PBEsol on r2SCAN geometries predicts that a recoiling N atom in N2OSi2 (sinoite, lattice axes ordered c < b < a, site with 3 bonds to Si, 200-atom cell, 0 K, primary knock-on directed roughly 3° off [001], 63° from the nearest bond direction, line passing 0.2 Å from the N atom 4.8 Å ahead, single MD trajectory, recoil energy 61.6 eV) (remark: not checked against measurements) has a total formation energy of the relaxed residual defects of 7.26 eV. PBEsol on r2SCAN geometries predicts that a recoiling Ga atom in InGaAs2 (CuAu-ordered zinc blende structure, bonded to 4 As, 144-atom cell at 0 K, kicked along [0.32 -1 -0.62], 23° from pointing at a bonded neighbour, on a line that passes 1.0 Å from the As atom 2.3 Å ahead, one trajectory after a recoil of 24.8 eV) (remark: not checked against measurements) has a total formation energy of the relaxed residual defects of 4.97 eV. RPBE on r2SCAN geometries gives a recoiling Al atom in AlSb (aluminum antimonide) in F-43m (PKA bonded to 4 Sb, 144-atom supercell, T = 0 K, recoil about 3° off [100] and 53° from the direction to a bonded neighbor, impact parameter 2.0 Å with the Sb atom 4.7 Å ahead, single trajectory at a PKA energy of 14.3 eV) (remark: not checked against measurements; run without spin, though a magnetic state lies lower) a total formation energy of the relaxed residual defects of 3.86 eV. r²SCAN gives a recoiling S atom in MoS2 (molybdenum sulfide) (2H, 3-fold Mo-coordinated, 150 atoms at 0 K, r2SCAN+rVV10 cell, knock-on direction ~3° off [0001], 47° off a bond direction, 0.2 Å miss distance to the S atom 3.1 Å downstream, E_PKA = 32.6 eV, one trajectory) (remark: not checked against measurements) a total formation energy of the relaxed residual defects of 6.79 eV. r²SCAN gives a recoiling Ga atom in GaN (gallium nitride) in P63mc (wz, primary knock-on atom with 4 N neighbours, 192 atoms, T = 0 K, launched along [0.78 0.11 -0.89 -1], 52° off a bond, passing 1.1 Å from the Ga atom 4.4 Å downrange, one run at E_PKA = 29.7 eV) (remark: not checked against measurements) a total formation energy of the relaxed residual defects of 11.37 eV.